Simulation summary

Formula & Case & Functional & Remark & Result \\
\hline
hydroxylated m-HfO$_{2}$($\bar{1}$11) with 2.3 terminal and 2.3 bridging OH groups per nm² & band of the Ru-C stretch of CH bonded to two C and Ru (mixed with the antisymmetric Hf-O stretch of O bonded to three Hf and Ru; symmetric Hf-O stretch of O bonded to two Hf and Ru; one mode per cell) at the reacting site after the step O-H* + RuCp2 → O-Ru(C5H5)* + CpH, 1.3 nm² surface cell & rev-vdW-DF2 & the product may have lower forms & average length of the stretching bonds 2.151 angstrom \\
reaction Ni(tmeda)Cl2* → Ni(tmeda)Cl* + Cl* on Al/Ni-terminated NiAl(110) precovered with 6.1 Cl per nm² & 1.64 nm² cell, tmeda: tetramethylethylenediamine & r²SCAN+rVV10//rev-vdW-DF2 & the same calculation in rev-vdW-DF2 missed its lab check on clean surfaces' barriers; the barrier may be too high, as the path starts above the reactants' lowest state; the layer rearranges into a higher form than its reference, and a lower one may exist; the search may have missed a lower arrangement of the layer; no saddle was found on the path; may be bound too weakly, as this method favours another spin & maximum energy along the proposed reaction path, relative to the adsorbed reactant 0.50 eV; change in energy of the proposed path's highest point on going from the clean to the covered surface, both measured from the gas 0.21 eV \\